Q: What does DFT-r2SCAN give for HfTi2N3 (space group Immm)?
A: The resistivity times mean free path along worst axis is 9.67 ×10⁻¹⁶ Ω m².

Task: estimate the r2SCAN+rVV10 result for GaTeSe2 (space group Pm, no. 6).
Answer: band centre from the valence band top (filled shells, Te 5p) -3.40 eV, electrons per atom (filled shells, Se 4p) 4.4 and band centre from the valence band top (filled shells, Se 4p) -2.67 eV